We ran revTPSS on scandium monotelluride in P63/mmc and found that its density of states within about 0.2 eV of the Fermi energy is 0.504 states/eV per atom.
We ran r2SCAN+rVV10 on ordered RuCl1.5Br1.5 in Amm2 (+3% uniaxial strain along [100], other dimensions held) and found that its density of states within about 0.2 eV of the Fermi energy is 0.776 states/eV per atom.
When CoCuSi2 in Pmn21 is calculated with revTPSS, the density of states within about 0.2 eV of the Fermi energy is 0.385 states/eV per atom.
When cesium titanium trichloride in P63/mmc (-1% biaxial strain in the (0001) plane) is calculated with DFT (PBE), the density of states within about 0.2 eV of the Fermi energy is 0.533 states/eV per atom, the degree of spin polarisation around EF is 87.50 %, the strain energy per atom is 0.861 meV/atom and the average in-plane stress (tensile positive) is -0.295 GPa.
We ran DFT (PBEsol) on vanadium mononitride in P63/mmc and found that its density of states within about 0.2 eV of the Fermi energy is 0.388 states/eV per atom, its average vF is 2.789 10⁵ m/s and its energy relative to the rock-salt phase is -100.4 meV/atom.
When As2Cu4K in R-3m (+3% biaxial strain in the (0001) plane) is calculated with DFT (PBE), the density of states within about 0.2 eV of the Fermi energy is 0.330 states/eV per atom, the strain energy per atom is 16.65 meV/atom and the average in-plane stress (tensile positive) is 4.632 GPa.
When In3LuMgTl3 in P-4m2 (-0.5% biaxial strain in the (001) plane) is calculated with DFT (PBEsol), the density of states within about 0.2 eV of the Fermi energy is 0.493 states/eV per atom, the strain energy per atom is 0.056 meV/atom and the average in-plane stress (tensile positive) is -0.276 GPa.
When BiCaFeO6Sr in F-43m (on the lattice of SrCaFeNbO6) is calculated with DFT (PBEsol), the density of states within about 0.2 eV of the Fermi energy is 0.530 states/eV per atom, the degree of spin polarisation around EF is -85.35 % and the largest local spin magnetic moment μ_spin is 1.957 Bohr magnetons.
When LiHfZr2 in Pmm2 (at 6 GPa) is calculated with DFT-LDA, the density of states within about 0.2 eV of the Fermi energy is 1.131 states/eV per atom and the average vF is 2.698 10⁵ m/s.
When Ir2NiPdSi4 in Pm is calculated with DFT (PBEsol), the density of states within about 0.2 eV of the Fermi energy is 0.264 states/eV per atom.
We ran DFT (PBEsol) on rutile chromium dioxide and found that its density of states within about 0.2 eV of the Fermi energy is 0.255 states/eV per atom, its degree of spin polarisation around EF is 99.99 % and its largest local spin magnetic moment μ_spin is 2.064 Bohr magnetons.
We ran vdW-DF-C09 on SnTe4Zr in P-3m1 and found that its density of states within about 0.2 eV of the Fermi energy is 0.373 states/eV per atom, its GH is 12.90 GPa, its isotropic Young's modulus in the Voigt–Reuss–Hill (VRH) scheme is 34.23 GPa, its elastic stiffness coefficient c11 is 70.37 GPa, its elastic stiffness coefficient c12 is 20.69 GPa and its elastic stiffness coefficient c13 is 17.75 GPa.
When LaO6SbTi2 in Cm is calculated with r2SCAN meta-GGA, the density of states within about 0.2 eV of the Fermi energy is 0.109 states/eV per atom.
We ran WC on ordered TiSi0.5Ge0.5 in C2/m (-3.6% biaxial strain in the (010) plane) and found that its density of states within about 0.2 eV of the Fermi energy is 0.479 states/eV per atom.
When ordered Ta0.2Nb0.8As in C2/m is calculated with optB88-vdW, the density of states within about 0.2 eV of the Fermi energy is 0.636 states/eV per atom.
We ran DFT (PBEsol) on strontium iron niobate in P4/mmm (+1.5% biaxial strain in the (110) plane) and found that its density of states within about 0.2 eV of the Fermi energy is 0.261 states/eV per atom, its degree of spin polarisation around EF is -36.68 %, its largest local spin magnetic moment μ_spin is 3.094 Bohr magnetons, its strain energy per atom is 4.136 meV/atom and its average in-plane stress (tensile positive) is 3.657 GPa.
When Ti3AlB in Pm-3m (-3.6% uniaxial strain along [110]) is calculated with DFT (PBE), the density of states within about 0.2 eV of the Fermi energy is 0.610 states/eV per atom, the strain energy per atom is 14.95 meV/atom and the uniaxial stress (+ tensile, − compressive) is -8.616 GPa.
We ran DFT (PBE) on Mo6Ta in Fmmm (+3% uniaxial strain along [010], other dimensions held) and found that its density of states within about 0.2 eV of the Fermi energy is 0.562 states/eV per atom and its uniaxial stress (+ tensile, − compressive) is 10.55 GPa.
We ran DFT-LDA on molybdenum mononitride in P63/mmc (+0.8% biaxial strain in the (10-10) plane) and found that its density of states within about 0.2 eV of the Fermi energy is 0.411 states/eV per atom.
We ran r2SCAN meta-GGA on TaSnS2 in P63/mmc (-1% biaxial strain in the (0001) plane) and found that its density of states within about 0.2 eV of the Fermi energy is 0.259 states/eV per atom, its strain energy per atom is 2.859 meV/atom and its average in-plane stress (tensile positive) is -2.261 GPa.
We ran DFT-LDA on HfTi3Si3Ge in Pm and found that its density of states within about 0.2 eV of the Fermi energy is 0.290 states/eV per atom.
We ran SCAN on O5VW in I4mm and found that its density of states within about 0.2 eV of the Fermi energy is 0.318 states/eV per atom.
We ran DFT (PBEsol) on Li6NSb in P-6m2 and found that its density of states within about 0.2 eV of the Fermi energy is 0.035 states/eV per atom.
When CoMo2 in Fm-3m (at 10 GPa) is calculated with DFT (PBE), the density of states within about 0.2 eV of the Fermi energy is 1.275 states/eV per atom and the average vF is 3.365 10⁵ m/s.